DFT results

crystal	symmetry	case	method	DOS near E_F (about ±0.2 eV) [states/eV per atom]	avg. Fermi velocity v_F [10⁵ m/s]	total energy per atom referenced to zero strain [meV atom⁻¹]	σ_uniaxial (tensile > 0) [GPa]
tetragonal VPd2Au	#123	+1.5% axial strain in the [100] direction	HISS+SOC	0.436	6.211	1.002	1.606